Computed values

Nb3V8Sb in P3m1
functional: r2SCAN meta-GGA
mean Bader basin volume (Nb): 17.0 Å³
mean Bader basin volume (V): 13.4 Å³
mean Bader basin volume (Sb): 23.4 Å³

Br₄RbTm in C2/c
functional: r2SCAN+rVV10
mean Bader basin volume (Rb): 28.7 Å³
mean Bader basin volume (Tm): 14.6 Å³
mean Bader basin volume (Br): 40.8 Å³